Calculated properties

LDA run on ZrTi3N4Cl4 [Cmm2, orthorhombic] finished: hole mass (harmonic mean over directions) = 0.366 m_e
PBE+D3(BJ) run on Zn4SiGe3N8 [P1] finished: hole mass (harmonic mean over directions) = 1.231 m_e
revTPSS run on H2Mg2SiO5 [Imm2] finished: hole mass (harmonic mean over directions) = 6.619 m_e
PBEsol run on Li2CaSrH6 [P4/mmm, tetragonal] (remark: doubtful) finished: hole mass (harmonic mean over directions) = 0.271 m_e
r2SCAN run on ScCu3Se3 [R-3, rhombohedral], (0001) plane strained biaxially by +1.5% finished: hole mass (harmonic mean over directions) = 0.339 m_e, energy relative to the unstrained cell = 3.230 meV/atom, mean in-plane stress, positive in tension = 1.942 GPa
PBEsol run on Ba2ZrSnO6 [P4/mmm, tetragonal] (remark: doubtful) finished: hole mass (harmonic mean over directions) = 1.336 m_e
PBE run on SiCO4 [P4/nbm, tetragonal] finished: hole mass (harmonic mean over directions) = 1.728 m_e
LDA run on MgIn2H8 [P-3m1, trigonal] finished: hole mass (harmonic mean over directions) = 0.813 m_e
optB88-vdW run on In3Al2BN6 [Cm, monoclinic] finished: hole mass (harmonic mean over directions) = 0.575 m_e
PBE run on Al3P2As [P3m1, trigonal], (0001) plane strained biaxially by +2.4% finished: hole mass (harmonic mean over directions) = 0.302 m_e, energy relative to the unstrained cell = 12.80 meV/atom, mean in-plane stress, positive in tension = 3.840 GPa
TPSS run on Ca2ZrPbO6 [P4/mmm] (remark: doubtful) finished: hole mass (harmonic mean over directions) = 0.689 m_e
PBE run on ordered W0.75Mo0.25Te2 [Pmm2, orthorhombic] (remark: doubtful) finished: hole mass (harmonic mean over directions) = 1.131 m_e